Q: What does r²SCAN on HSE06 geometries give for the H interstitial adjacent to an Y substitutional on Hf in m-HfO2 (charge -1, spin 1/2, about C1 symmetry, nucleus: Hf with 7 O at 2.05 to 2.23 Å, 3.34 Å from the atom with the most spin) (remark: hardly checked against measurements for such a metal; this charge is never the stable one; the orbital term is left out, and may be large; the isotropic part lacks core polarization)?
A: The isotropic ¹⁷⁷Hf hyperfine coupling a is 12.4 MHz and the axial ¹⁷⁷Hf hyperfine coupling b (A∥ = a + 2b) is -0.85 MHz.

Task: estimate the DD-PBE0 on HSE06 geometries result for an O vacancy adjacent to a W substitutional on Hf in ordered Hf0.5Zr0.5O2 [Pc, #7] (polar orthorhombic phase, Hf and Zr in alternate (001) planes, charge +3, spin 1/2, on the O site with 2 Hf and 2 Zr at a mean 2.19 Å, about C1 symmetry, nucleus: Hf with 7 O at 1.98 to 2.83 Å, 3.96 Å from the atom with the most spin) (remark: hardly checked against measurements for such a metal; the isotropic part lacks core polarization).
Answer: isotropic ¹⁷⁷Hf hyperfine coupling a 4.75 MHz and axial ¹⁷⁷Hf hyperfine coupling b (A∥ = a + 2b) 0.48 MHz

Task: estimate the HSE06 result for an Y substitutional on Hf adjacent to a La substitutional on Hf in zircon-type HfSiO4 (charge 0, spin 1, about C1 symmetry, nucleus: Hf with 8 O at 2.03 to 2.29 Å, 2.09 Å from the atom with the most spin) (remark: the defect's images may have set the spin's place; the isotropic part lacks core polarization).
Answer: isotropic ¹⁷⁷Hf hyperfine coupling a -8.95 MHz and axial ¹⁷⁷Hf hyperfine coupling b (A∥ = a + 2b) -0.30 MHz